Crystal	Space group	Case	Theory	Remark	Result
Ag3Ge5P6	No. 217	interstitial F atom (F_i)	r2SCAN, against HSE06's band edges	-	donor CTL below the CB minimum 0.32 eV; EA − EV 0.61 eV; deepest defect transition level, from the nearer of the VBM and CBM 0.32 eV
BiErBa2O6	No. 12	Cd incorporated on the Er sublattice (CdEr)	r2SCAN, against HSE06's band edges	4f levels left out	donor CTL below the CB minimum 2.95 eV; EA − EV 0.71 eV; deepest defect transition level, from the nearer of the VBM and CBM 0.71 eV
C5H7ON3S·3H2O	No. 2	Si incorporated on the C sublattice (SiC)	r2SCAN+rVV10, against HSE06's band edges	-	donor CTL below the CB minimum 3.56 eV; EA − EV 3.03 eV; deepest defect transition level, from the nearer of the VBM and CBM 1.18 eV; defect luminescence band maximum 2.52 eV; defect capture barrier Eb (classical) 3.11 eV
wurtzite ZnO	P63mc	Tl on Zn's site	r2SCAN, against HSE06's band edges	-	donor CTL below the CB minimum 0.50 eV; deepest defect transition level, from the nearer of the VBM and CBM 0.50 eV
Ga3InO6	No. 2	Al incorporated on the Ga sublattice (AlGa)	r2SCAN, against HSE06's band edges	-	donor CTL below the CB minimum 3.08 eV; deepest defect transition level, from the nearer of the VBM and CBM 0.68 eV
weberite-type TaLa3O7	No. 63	interstitial Li atom (Li_i)	r2SCAN, against HSE06's band edges	-	donor CTL below the CB minimum 0.57 eV; deepest defect transition level, from the nearer of the VBM and CBM 0.57 eV
LaP7	No. 14	Zn incorporated on the P sublattice (ZnP)	r2SCAN, against HSE06's band edges	-	donor CTL below the CB minimum 0.72 eV; EA − EV 0.72 eV; deepest defect transition level, from the nearer of the VBM and CBM 0.72 eV
polar orthorhombic zirconium oxide	-	Nb incorporated on the Zr sublattice (NbZr)	r2SCAN, against HSE06's band edges	-	donor CTL below the CB minimum 1.65 eV; EA − EV 4.24 eV; deepest defect transition level, from the nearer of the VBM and CBM 1.65 eV
Al17O21N3	No. 1	Cr incorporated on the Al sublattice (CrAl)	r2SCAN, against HSE06's band edges	-	donor CTL below the CB minimum 4.33 eV; EA − EV 5.26 eV; deepest defect transition level, from the nearer of the VBM and CBM 1.54 eV; defect luminescence band maximum 3.33 eV; defect capture barrier Eb (classical) 2.76 eV
Y2ScN3	P-3m1	interstitial H	a hydrogen-like model (on r2SCAN's band mass)	a hydrogen-like estimate	donor CTL below the CB minimum 0.00 eV; deepest defect transition level, from the nearer of the VBM and CBM 0.00 eV
ZnCd3Te4	No. 121	Tl incorporated on the Zn sublattice (TlZn)	r2SCAN+rVV10, against HSE06's band edges	-	donor CTL below the CB minimum 0.60 eV; deepest defect transition level, from the nearer of the VBM and CBM 0.60 eV
coesite (silicon(IV) oxide)	No. 15	interstitial As atom (As_i)	r2SCAN, against HSE06's band edges	-	donor CTL below the CB minimum 4.19 eV; EA − EV 5.12 eV; deepest defect transition level, from the nearer of the VBM and CBM 3.52 eV